Calculated properties

r2SCAN run on Na and In co-doped wurtzite ZnO (16.7% and 16.7% of cation sites, respectively), stress-free, Zn32Na8In8O48 SQS supercell, one configuration, monodomain (remark: not checked against measurements; the gap is narrow, which makes responses unsure) finished: elastic tensor component C11 = 155 GPa, elastic tensor component C12 = 96 GPa, elastic tensor component C13 = 83 GPa, elastic tensor component C33 = 128 GPa, elastic tensor component C44 = 32 GPa
LDA run on polar orthorhombic Hf0.75Zr0.25O2 with Ti substituting for 3.12% of the cations, σ = 0, Hf23Zr8TiO64 SQS (one configuration), monodomain, direction 1 = longest axis, direction 3 = +P defined from the fluorite structure (remark: not checked against measurements) finished: elastic tensor component C11 = 417 GPa, elastic tensor component C22 = 411 GPa, elastic tensor component C33 = 393 GPa, elastic tensor component C23 = 137 GPa, elastic tensor component C13 = 129 GPa, elastic tensor component C12 = 167 GPa
r2SCAN+rVV10 run on vacancy-compensated Mg-doped Pca2₁ HfO2, Mg on 6.25% of cation sites and vacancies on 3.12% of O sites, one Hf30Mg2O62 quasi-random supercell as a single-domain (111) film, equibiaxial strain of -2%, Voigt axes set with 1 on the long axis and 3 on the polarization vector counted from the fluorite structure (remark: not checked against measurements) finished: elastic tensor component C11 = 414 GPa, elastic tensor component C22 = 412 GPa, elastic tensor component C33 = 416 GPa, elastic tensor component C23 = 145 GPa, elastic tensor component C13 = 134 GPa, elastic tensor component C12 = 172 GPa
LDA run on polar orthorhombic (Pca21) HfO2 with La on 12.5% of the cation sites, Si on 6.25% of the cation sites and compensating vacancies on 3.12% of the O sites, stress-free, one quasi-random Hf26La4Si2O62 cell, single domain, axis 1 the long one and 3 along the polarization as counted from fluorite (remark: not checked against measurements) finished: elastic tensor component C11 = 304 GPa, elastic tensor component C22 = 351 GPa, elastic tensor component C33 = 338 GPa, elastic tensor component C23 = 136 GPa, elastic tensor component C13 = 111 GPa, elastic tensor component C12 = 141 GPa
r2SCAN+rVV10 run on polar Pca2₁ HfO2 with cation-site fractions of 6.25% Sr and 12.5% Nb, σ = 0, Hf26Nb4Sr2O64 SQS (one configuration), monodomain, direction 1 = longest axis, direction 3 = +P defined from the fluorite structure (remark: not checked against measurements) finished: elastic tensor component C11 = 333 GPa, elastic tensor component C22 = 378 GPa, elastic tensor component C33 = 389 GPa, elastic tensor component C23 = 130 GPa, elastic tensor component C13 = 106 GPa, elastic tensor component C12 = 129 GPa
PBEsol run on Cd-substituted wurtzite ZnO (8.33% cation-site substitution), (0001) monodomain film, in-plane biaxial strain +2%, a single quasi-random Zn44Cd4O48 configuration (remark: not checked against measurements; the gap is narrow, which makes responses unsure) finished: elastic tensor component C11 = 189 GPa, elastic tensor component C12 = 111 GPa, elastic tensor component C13 = 100 GPa, elastic tensor component C33 = 167 GPa, elastic tensor component C44 = 38 GPa
PBEsol run on Pca2₁ HfO2 with 6.25% Sc on cation sites and 3.12% H on anion sites, σ = 0, Hf30Sc2O62H2 SQS (one configuration), monodomain, direction 1 = longest axis, direction 3 = +P defined from the fluorite structure (remark: not checked against measurements) finished: elastic tensor component C11 = 382 GPa, elastic tensor component C22 = 386 GPa, elastic tensor component C33 = 384 GPa, elastic tensor component C23 = 128 GPa, elastic tensor component C13 = 116 GPa, elastic tensor component C12 = 148 GPa
LDA run on polar orthorhombic (Pca21) HfO2 with Sc on 12.5% of the cation sites and W on 6.25% of the cation sites, stress-free, one quasi-random Hf26Sc4W2O64 cell, single domain, axis 1 the long one and 3 along the polarization as counted from fluorite (remark: not checked against measurements) finished: elastic tensor component C11 = 385 GPa, elastic tensor component C22 = 392 GPa, elastic tensor component C33 = 386 GPa, elastic tensor component C23 = 130 GPa, elastic tensor component C13 = 117 GPa, elastic tensor component C12 = 150 GPa
r2SCAN+rVV10 run on wurtzite ZnO with Cd on 25% of the cation sites, (0001) film at 0% biaxial strain, one quasi-random Zn36Cd12O48 cell, single domain (remark: not checked against measurements) finished: elastic tensor component C11 = 186 GPa, elastic tensor component C12 = 126 GPa, elastic tensor component C13 = 113 GPa, elastic tensor component C33 = 184 GPa, elastic tensor component C44 = 30 GPa
LDA run on orthorhombic Pca2_1 Hf0.5Zr0.5O2:Sr (3.12% of cation sites) with compensating vacancies on 1.56% and additional uncompensated vacancies on 1.56% of the O sites, σ = 0, Zr16Hf15SrO62 SQS (one configuration), monodomain, direction 1 = longest axis, direction 3 = +P defined from the fluorite structure (remark: not checked against measurements) finished: elastic tensor component C11 = 387 GPa, elastic tensor component C22 = 391 GPa, elastic tensor component C33 = 383 GPa, elastic tensor component C23 = 139 GPa, elastic tensor component C13 = 134 GPa, elastic tensor component C12 = 161 GPa
LDA run on polar Pca2₁ ZrO2 with cation-site fractions of 6.25% Ge and 6.25% Sn, σ = 0, Zr28Ge2Sn2O64 SQS (one configuration), monodomain, direction 1 = longest axis, direction 3 = +P defined from the fluorite structure (remark: not checked against measurements) finished: elastic tensor component C11 = 313 GPa, elastic tensor component C22 = 376 GPa, elastic tensor component C33 = 378 GPa, elastic tensor component C23 = 133 GPa, elastic tensor component C13 = 103 GPa, elastic tensor component C12 = 129 GPa
r2SCAN+rVV10 run on Fe-substituted wurtzite GaN (4.17% cation-site substitution), stress-free, Ga46Fe2N48 SQS supercell, one configuration, monodomain (remark: not checked against measurements) finished: elastic tensor component C11 = 358 GPa, elastic tensor component C12 = 137 GPa, elastic tensor component C13 = 101 GPa, elastic tensor component C33 = 396 GPa, elastic tensor component C44 = 94 GPa